ordered Zn$_{0.25}$Cd$_{0.75}$O$_2$ in #148 was studied in DFT (r2SCAN) (remark: doubtful: it includes the strain energy of another functional's geometry), where its energy of mixing from ZnO2 and CdO2 in the Pa-3 structure equals 18.15 meV/atom.